Calculated properties

| formula | method | remark | log10 of the desorption rate constant in s⁻¹ (200 °C) | log10 of the desorption rate constant in s⁻¹ (300 °C) | log10 of the desorption rate constant in s⁻¹ (400 °C) |
|---|---|---|---|---|---|
| AlI3* on Al-terminated Ni2Al3(10-11) | detailed balance with unit sticking on r²SCAN+rVV10//rev-vdW-DF2 | the same calculation in rev-vdW-DF2 missed its lab check on binding energies; some starts fell apart, so it may be short-lived | -14.2 | -8.8 | -5.0 |